Computed values

When the first TS of the aqueous MoO$_{2}$(OH)-OMoO$_{2}$OH + HF reaction (Mo-O bond breaking, cluster model of MoO$_{3}$) (1 further explicit water, etchant at 1 mol/L, a path on which the metal first binds the new group; at this point: Mo-F forms and H transfer) is calculated with B3LYP-D4/C-PCM, the Mo-O distance (bond to the leaving group) is 1.879 Å, the magnitude of the imaginary frequency is 75 cm-1, the Mo-F distance (forming bond) is 3.125 Å and the angle between the forming bond and the bond to the leaving group is 77 degrees.